Computed values

| Crystal | Symmetry | Functional | Result |
|---|---|---|---|
| InGaHfF6 | C2 | r2SCAN | mean Bader charge (In) 0.97 e; mean Bader charge (Ga) 0.90 e; mean Bader charge (Hf) 2.89 e; mean Bader charge (F) -0.79 e |
| orthorhombic Y6Ni2Zn | #71 | r2SCAN | mean Bader charge (Y) 1.05 e; mean Bader charge (Ni) -2.02 e; mean Bader charge (Zn) -2.27 e |
| hexagonal ScIrSn | #189 | r2SCAN | mean Bader charge (Sc) 1.62 e; mean Bader charge (Ir) -1.77 e; mean Bader charge (Sn) 0.15 e |
| CaCrZr2N4 | Cmcm | r2SCAN | mean Bader charge (Ca) 1.49 e; mean Bader charge (Cr) 1.36 e; mean Bader charge (Zr) 2.12 e; mean Bader charge (N) -1.77 e |
| tetragonal WFe3Pt12 | #123 | r2SCAN | mean Bader charge (W) 1.44 e; mean Bader charge (Fe) 1.03 e; mean Bader charge (Pt) -0.38 e |
| monoclinic In2AlCrS6 | #15 | r2SCAN | mean Bader charge (In) 1.37 e; mean Bader charge (Al) 2.37 e; mean Bader charge (Cr) 1.44 e; mean Bader charge (S) -1.09 e |
| trigonal SrBr2·6H2O | #150 | r2SCAN+rVV10 | mean Bader charge (Sr) 1.72 e; mean Bader charge (O) -1.25 e; mean Bader charge (H) 0.60 e; mean Bader charge (Br) -0.72 e |
| monoclinic RbRe3Br10 | #12 | r2SCAN+rVV10 | mean Bader charge (Rb) 0.85 e; mean Bader charge (Re) 1.06 e; mean Bader charge (Br) -0.40 e |
| tetragonal Ba4InO | #88 | r2SCAN | mean Bader charge (Ba) 0.99 e; mean Bader charge (In) -2.45 e; mean Bader charge (O) -1.51 e |
| tetragonal AgIn2SbTe2 | #119 | r2SCAN+rVV10 | mean Bader charge (Ag) 0.13 e; mean Bader charge (In) 0.69 e; mean Bader charge (Sb) -0.51 e; mean Bader charge (Te) -0.50 e |
| monoclinic ScSi2 | #12 | r2SCAN | mean Bader charge (Sc) 1.47 e; mean Bader charge (Si) -0.74 e |
| rhombohedral Cs2Pd3ScF12 | #166 | r2SCAN | mean Bader charge (Cs) 0.95 e; mean Bader charge (Pd) 1.44 e; mean Bader charge (Sc) 2.24 e; mean Bader charge (F) -0.70 e |
| orthorhombic LaPd5Sn2 | #71 | r2SCAN | mean Bader charge (La) 1.63 e; mean Bader charge (Pd) -0.51 e; mean Bader charge (Sn) 0.47 e |
| triclinic C11H16O5 | #2 | r2SCAN+rVV10 | mean Bader charge (C) 0.45 e; mean Bader charge (H) 0.05 e; mean Bader charge (O) -1.16 e |
| Fe3Ni3Pt2 | Pmmm | r2SCAN | mean Bader charge (Fe) 0.62 e; mean Bader charge (Ni) 0.05 e; mean Bader charge (Pt) -1.00 e |
| orthorhombic HfZrCu3 | #63 | r2SCAN | mean Bader charge (Hf) 1.14 e; mean Bader charge (Zr) 1.43 e; mean Bader charge (Cu) -0.86 e |